Simulation summary

Formula; Space group; Functional; Result
KTlGe₂Te₃; P2₁3; r2SCAN+rVV10; net magnetization 0.0 μ_B/atom
NaGaSn intermetallic; F4̄3m; r2SCAN+rVV10; volume 24 Å^3/atom
lanthanum aluminum telluride LaAl₃Te₆; P4/ncc; r2SCAN+rVV10; formation energy -0.9 eV atom⁻¹
gallium oxide Ga₄O₃; P2₁2₁2₁; DFT (r2SCAN); theoretical band-gap energy 0.9 eV
thorium vanadium oxide ThVO₄; I4₁/amd; hybrid DFT (HSE06); formation energy -3.3 eV atom⁻¹
MnMoO₄ (manganese molybdate); Cc; r2SCAN+U; theoretical min. direct gap 1.85 eV
BiFe₂SbO₆; Cmc2₁; r2SCAN+U; compression modulus 68 GPa
Mg₃SbP; R3c; r2SCAN+rVV10; net magnetization 0.0 μ_B/atom
titanium gallium boride Ti₄GaB₆; Cmmm; DFT-PBEsol; net magnetization 0.0 μ_B/atom
barium gallium oxide Ba₂GaO₃; P6₃mc; DFT (r2SCAN); volume 19 Å^3/atom
barium lanthanum oxide BaLa₃O₃; P4/nmm; DFT (r2SCAN); net magnetization 0.2 μ_B/atom
TaMoFe₄GaGe; P4/mmm; DFT (r2SCAN); volume 13 Å^3/atom